compound, symmetry, case, method, calculated E_g [eV]
tetragonal Hf3Mn2Pd, P4/mmm, -, BEEF-vdW, 0.0
Na2InBiBr6, R3, -, HSE06 hybrid DFT, 2.6
CdGa4Sb4Se, R3m, -0.8% biaxial strain in the (0001) plane, N12, 0.0
Ca2MnI6, P-31m, at 2 GPa, HSE06 hybrid DFT, 3.9
trigonal P2Se, P-3m1, -, rev-vdW-DF2, 0.0
monoclinic C5H11NO5, Cc, at 2 gigapascals, r²SCAN+D3(BJ), 5.5
monoclinic Li3AuZn, C2/c, in the unit cell of Pd3AuZn, HSE06 hybrid DFT, 0.0
trigonal SrMgAg2In2, P-3m1, +1% biaxial (0001) strain at constant perpendicular cell length, HSE06 hybrid DFT, 0.0
antifluorite rubidium(I) oxide, -, at 2 gigapascals, GW (G0W0 from HSE06), 3.5
orthorhombic LaCoIr, Imma, at 5 gigapascals, r²SCAN+SOC, 0.0
hexagonal NiGaO3, P6_3/mmc, -, r2SCAN meta-GGA, 0.0
hexagonal Hf3Zr3PdSb2, P-62m, -, HSE03+SOC, 0.0